{"compound": "amorphous In-Zn-O with In:Zn = 2:1", "system": "O atom (bonded to 3 In and 1 Zn; 3.70 Å from the defect) at interstitial H (charge +1; as a hydroxyl; nearest metals Zn at 2.5 Å, In at 2.6 Å, In at 2.6 Å, Zn at 2.7 Å and In at 2.8 Å)", "method": "HSE06 on r2SCAN geometries", "remark": "such values missed their lab check; a learned potential made the glass; the sign means little, as η is near 1", "C_Q(¹⁷O) [MHz]": 1.55}
{"compound": "amorphous phase of In-Ga-Zn-O with 3:1:1 cation stoichiometry", "system": "O atom (bonded to 3 In and 1 Ga at 2.00 to 2.31 Å), quenched, defect-free, sample ID 7", "method": "r2SCAN", "remark": "such values missed their lab check; a learned potential made the glass", "C_Q(¹⁷O) [MHz]": -1.99, "electric field gradient asymmetry parameter": 0.82}
{"compound": "InGaZnO4 in the amorphous phase", "system": "O atom (bonded to 1 In, 1 Ga and 2 Zn; to 1 In, 1 Ga and 1 Zn without the defect; 3.97 Å from the defect) at an O vacancy holding two H (charge 0; as one H on metal and a hydroxyl; the missing O was bonded to 3 In; nearest metals In at 2.0 Å, In at 2.2 Å, In at 2.3 Å, Zn at 3.0 Å and In at 3.2 Å)", "method": "r2SCAN", "remark": "such values missed their lab check; a learned potential made the glass; includes a lasting rearrangement of the glass", "C_Q(¹⁷O) [MHz]": 3.95, "electric field gradient asymmetry parameter": 0.69}
{"compound": "amorphous In-Ga-Zn oxide (In:Ga:Zn = 3:2:1)", "system": "O atom (bonded to 2 In and 1 Ga at 1.89 to 2.10 Å), defect-free, quenched sample 7", "method": "HSE06 on r2SCAN geometries", "remark": "such values missed their lab check; a learned potential made the glass", "C_Q(¹⁷O) [MHz]": 3.83}
{"compound": "amorphous In-Zn oxide (In:Zn = 5:1)", "system": "O atom (neighbours In at 2.13 Å (which has 5 O), In at 2.16 Å (5 O), In at 2.20 Å (6 O), In at 2.42 Å (6 O); 3.38 Å from the defect) at an O vacancy holding two H (charge 0; as two H on metals; the missing O was bonded to 2 In and 1 Zn; nearest metals Zn at 2.0 Å, In at 2.2 Å, In at 2.5 Å, Zn at 2.7 Å and In at 3.5 Å)", "method": "LAK on r2SCAN geometries", "remark": "such values missed their lab check; a learned potential made the glass; includes a lasting rearrangement of the glass", "C_Q(¹⁷O) [MHz]": -1.78, "electric field gradient asymmetry parameter": 0.59}
{"compound": "amorphous In-Zn oxide (In:Zn = 1:3)", "system": "O atom (bonded to 2 In and 2 Zn; 3.65 Å from the defect) at an O vacancy with one H 3.4 Å away (charge -1; as H on metal; the missing O was bonded to 4 Zn; the metals nearest to the vacant site are In at 1.8 Å, Zn at 1.9 Å, Zn at 1.9 Å, Zn at 2.7 Å and Zn at 3.1 Å)", "method": "HSE06 on r2SCAN geometries", "remark": "such values missed their lab check; a learned potential made the glass; it may ionize in a larger cell; metals trap two of the electrons, and in HSE06 such forms are almost never as stable as charge +1; the sign means little, as η is near 1", "C_Q(¹⁷O) [MHz]": -1.81}
{"compound": "amorphous In-Ga-O with In:Ga = 1:1", "system": "O atom (bonded to 1 In and 2 Ga; to 1 In and 3 Ga without the defect; 1.51 Å from the defect) at an O vacancy (charge +2; the missing O was bonded to 1 In and 2 Ga; nearest metals Ga at 1.8 Å, Ga at 2.3 Å, In at 2.5 Å, In at 3.1 Å and In at 3.4 Å)", "method": "LAK on r2SCAN geometries", "remark": "such values missed their lab check; a learned potential made the glass", "C_Q(¹⁷O) [MHz]": 3.73}
{"compound": "amorphous phase of In-Ga-Zn-O with 2:1:3 cation stoichiometry", "system": "O atom (bonded to 2 In and 2 Zn; 2.54 Å from the defect) at two interstitial H from a split H2 (charge 0; as one H on metal and a hydroxyl; the metals nearest to either H are Zn at 1.7 Å, Zn at 1.8 Å, Zn at 2.2 Å, In at 2.6 Å and In at 2.8 Å)", "method": "LAK on r2SCAN geometries", "remark": "such values missed their lab check; a learned potential made the glass", "C_Q(¹⁷O) [MHz]": 1.84}
{"compound": "amorphous In-Zn-O with In:Zn = 1:2", "system": "O atom (bonded to 2 In and 3 Zn; 3.25 Å from the defect) at an O vacancy holding one H (charge +1; as H on metal; the missing O was bonded to 4 Zn; nearest metals Zn at 1.9 Å, Zn at 1.9 Å, Zn at 2.4 Å, Zn at 3.1 Å and Zn at 3.2 Å)", "method": "r2SCAN", "remark": "such values missed their lab check; a learned potential made the glass", "C_Q(¹⁷O) [MHz]": -2.13, "electric field gradient asymmetry parameter": 0.84}
{"compound": "amorphous In-Ga-O with In:Ga = 1:2", "system": "O atom (bonded to 2 In and 1 Ga at 1.83 to 2.14 Å), quenched, defect-free, sample ID 4", "method": "HSE06 on r2SCAN geometries", "remark": "such values missed their lab check; a learned potential made the glass", "C_Q(¹⁷O) [MHz]": 6.86}
{"compound": "amorphous Ga-Zn oxide (Ga:Zn = 1:5)", "system": "O atom (bonded to 4 Zn; to 5 Zn without the defect; 2.99 Å from the defect) at interstitial H (charge +1; as a hydroxyl; nearest metals Zn at 2.4 Å, Zn at 2.5 Å, Zn at 2.6 Å, Zn at 2.8 Å and Zn at 2.8 Å)", "method": "r2SCAN", "remark": "such values missed their lab check; a learned potential made the glass", "C_Q(¹⁷O) [MHz]": 2.69, "electric field gradient asymmetry parameter": 0.70}
{"compound": "amorphous phase of In-Ga-Zn-O with 2:1:2 cation stoichiometry", "system": "O atom (bonded to 2 In and 1 Zn; 2.73 Å from the defect) at an O vacancy holding two H (charge 0; as two H on metals; the missing O was bonded to 3 In and 1 Zn; nearest metals In at 2.0 Å, Zn at 2.1 Å, In at 2.2 Å, In at 2.3 Å and Zn at 3.6 Å)", "method": "r2SCAN", "remark": "such values missed their lab check; a learned potential made the glass", "C_Q(¹⁷O) [MHz]": 2.92, "electric field gradient asymmetry parameter": 0.47}
{"compound": "amorphous Ga-Zn-O with Ga:Zn = 5:1", "system": "O atom (bonded to 2 Ga and 1 Zn; 3.97 Å from the defect) at an O vacancy holding two H (charge 0; as two H on metals; the missing O was bonded to 3 Ga; nearest metals Ga at 1.7 Å, Ga at 1.9 Å, Ga at 2.0 Å, Ga at 3.2 Å and Zn at 3.2 Å)", "method": "r2SCAN", "remark": "such values missed their lab check; a learned potential made the glass; includes a lasting rearrangement of the glass", "C_Q(¹⁷O) [MHz]": 4.98, "electric field gradient asymmetry parameter": 0.19}
{"compound": "amorphous phase of In-Ga-Zn-O with 2:3:1 cation stoichiometry", "system": "O atom (bonded to 1 In and 2 Ga; 3.92 Å from the defect) (the lower in coupling of 2 such) at interstitial H (charge -1; as a hydroxyl; nearest metals Zn at 2.3 Å, Ga at 2.5 Å, In at 2.7 Å, In at 3.0 Å and Ga at 3.1 Å)", "method": "LAK on r2SCAN geometries", "remark": "such values missed their lab check; a learned potential made the glass; it may ionize in a larger cell; metals trap two of the electrons, and in HSE06 such forms are almost never as stable as charge +1; includes a lasting rearrangement of the glass", "C_Q(¹⁷O) [MHz]": 3.81}
{"compound": "Ga2O3 in the amorphous phase", "system": "O atom (bonded to 3 Ga; 2.97 Å from the defect) at an O vacancy (charge +2; the missing O was bonded to 3 Ga; nearest metals Ga at 2.3 Å, Ga at 2.3 Å, Ga at 2.5 Å, Ga at 3.1 Å and Ga at 3.1 Å)", "method": "LAK on r2SCAN geometries", "remark": "such values missed their lab check; a learned potential made the glass", "C_Q(¹⁷O) [MHz]": 5.54}
{"compound": "amorphous phase of In-Ga-Zn-O with 5:1:6 cation stoichiometry", "system": "O atom (bonded to 2 In and 2 Zn; to 3 In and 1 Zn without the defect; 3.22 Å from the defect) at interstitial H (charge -1; as a hydroxyl; nearest metals Zn at 2.3 Å, Zn at 2.4 Å, Zn at 2.5 Å, In at 2.9 Å and Zn at 2.9 Å)", "method": "r2SCAN", "remark": "such values missed their lab check; a learned potential made the glass; it may ionize in a larger cell; metals trap two of the electrons, and in HSE06 such forms are almost never as stable as charge +1; includes a lasting rearrangement of the glass", "C_Q(¹⁷O) [MHz]": -2.51, "electric field gradient asymmetry parameter": 0.41}